DFT-r2SCAN predicts that ZnNaCsS2 (I-4m2) has an energy of formation of -1.15 eV/atom.